DFT results

Formula & Symmetry & Method & Result \\
\hline
half-Heusler CoSbZr & - & r2SCAN+rVV10 & crystallographic density Dx 8.17 g/cm^3; ΔE vs. competing phases -219 meV atom⁻¹; cohesive energy per atom 5.37 eV/atom \\
CaEu4O5 & I4/m & r²SCAN & crystallographic density Dx 7.71 g/cm^3; ΔE vs. competing phases 24 meV atom⁻¹; cohesive energy per atom 5.55 eV/atom; DOS(EF) 0.40 per eV per atom \\
Pt8B7 & Cm & GGA-PBE & crystallographic density Dx 13.03 g/cm^3; ΔE vs. competing phases 49 meV atom⁻¹; cohesive energy per atom 6.03 eV/atom; DOS(EF) 0.15 per eV per atom \\
AgF3Mn & #31 & r2SCAN+U & crystallographic density Dx 5.18 g/cm^3; ΔE vs. competing phases 63 meV atom⁻¹ \\
LaIr2P2 & I4/mmm & GGA-PBE & crystallographic density Dx 10.66 g/cm^3; ΔE vs. competing phases 91 meV atom⁻¹; cohesive energy per atom 6.12 eV/atom; DOS(EF) 0.55 per eV per atom \\
I2La2Te & #166 & optB86b-vdW & crystallographic density Dx 5.75 g/cm^3; ΔE vs. competing phases 2 meV atom⁻¹; DOS(EF) 0.55 per eV per atom \\
Cs3TaO4 & I-42m & r²SCAN & crystallographic density Dx 5.14 g/cm^3; cohesive energy per atom 5.06 eV/atom \\
La2ReO6 & P21/c & r²SCAN & crystallographic density Dx 6.89 g/cm^3; ΔE vs. competing phases 69 meV atom⁻¹; cohesive energy per atom 6.50 eV/atom \\
AlCaLuO4 & #129 & r²SCAN & crystallographic density Dx 6.58 g/cm^3; ΔE vs. competing phases 33 meV atom⁻¹; cohesive energy per atom 6.52 eV/atom \\
CsCuS & #194 & r2SCAN+rVV10 & crystallographic density Dx 5.10 g/cm^3; ΔE vs. competing phases 73 meV atom⁻¹; cohesive energy per atom 3.48 eV/atom \\
Ba3Fe2O6 & #139 & r2SCAN+U & crystallographic density Dx 5.98 g/cm^3; ΔE vs. competing phases -32 meV atom⁻¹ \\
CoSSe & #198 & r²SCAN & crystallographic density Dx 6.07 g/cm^3; ΔE vs. competing phases 24 meV atom⁻¹; cohesive energy per atom 3.78 eV/atom; DOS(EF) 0.29 per eV per atom \\
I3KrMo & #162 & r2SCAN+rVV10 & crystallographic density Dx 4.38 g/cm^3; ΔE vs. competing phases 37 meV atom⁻¹; cohesive energy per atom 2.36 eV/atom \\
O6Sr2TeZn & #225 & r²SCAN & crystallographic density Dx 6.14 g/cm^3; cohesive energy per atom 4.66 eV/atom \\
K2NiF4-type Cs2CdCl4 & I4/mmm & r2SCAN+rVV10 & crystallographic density Dx 3.74 g/cm^3; ΔE vs. competing phases -2 meV atom⁻¹; cohesive energy per atom 3.17 eV/atom \\
Br5MnTl2 & #143 & r2SCAN+U+rVV10 & crystallographic density Dx 5.12 g/cm^3; ΔE vs. competing phases 83 meV atom⁻¹ \\